DFT results

CoNi<sub>2</sub>PtSi<sub>4</sub> (Pm) (uniaxially strained by -2% along [100]) was studied in DFT-r2SCAN, where its longest distance from Co to its first shell of neighbours equals 2.802 Å and its mean transverse strain equals 0.631 %.
AlCo<sub>2</sub>Nd<sub>2</sub> (Immm) (pressure: 20 GPa) was studied in DFT-PBEsol, where its longest distance from Co to its first shell of neighbours equals 2.781 Å and its change in volume equals -16.07 %.
Within DFT-PBEsol, Co<sub>4</sub>Ir<sub>3</sub> (Immm) (pressure: 9 GPa) is found to have a longest distance from Co to its first shell of neighbours of 2.585 Å and a change in volume of -2.780 %.
B<sub>4</sub>CoFeNi<sub>2</sub> (Pm) (uniaxially strained by +3% along [100]) was studied in DFT-r2SCAN, where its longest distance from Co to its first shell of neighbours equals 2.184 Å and its mean transverse strain equals -0.953 %.
Within DFT-PBEsol, Co2Pt (Cmcm) (-1.2% uniaxial strain along [100]) is found to have a longest distance from Co to its first shell of neighbours of 2.684 Å and a mean transverse strain of 0.437 %.
Within DFT-r2SCAN, B<sub>4</sub>CoCr<sub>4</sub>Ni (Pmmm) (ε<sub>biax</sub> = -1% in the (100) plane) is found to have a longest distance from Co to its first shell of neighbours of 1.989 Å and a strain normal to the (100) plane of 0.943 %.
Within DFT-r2SCAN, Co<sub>5</sub>Cu (Cmmm) (ε<sub>biax</sub> = +0.75% in the (100) plane) is found to have a longest distance from Co to its first shell of neighbours of 2.553 Å and a strain normal to the (100) plane of -0.863 %.
Co<sub>2</sub>IrNb (Amm2) was studied in DFT-r2SCAN, where its longest distance from Co to its first shell of neighbours equals 2.824 Å.
CoSiTi (Pnma) (ε<sub>biax</sub> = -2.4% in the (001) plane) was studied in DFT-r2SCAN, where its longest distance from Co to its first shell of neighbours equals 2.340 Å and its strain normal to the (001) plane equals 2.037 %.
Within DFT-r2SCAN, CoGeHf (Pnma) (ε<sub>biax</sub> = +3% in the (010) plane) is found to have a longest distance from Co to its first shell of neighbours of 2.523 Å and a strain normal to the (010) plane of -2.739 %.
Within DFT-PBEsol, Co<sub>10</sub>FeNi (Pmm2) (pressure: 10 GPa) is found to have a longest distance from Co to its first shell of neighbours of 2.443 Å and a change in volume of -3.814 %.
CoIr<sub>2</sub>Mo (Cmcm) (ε<sub>biax</sub> = +0.75% in the (001) plane) was studied in DFT-r2SCAN, where its longest distance from Co to its first shell of neighbours equals 2.726 Å and its strain normal to the (001) plane equals -0.514 %.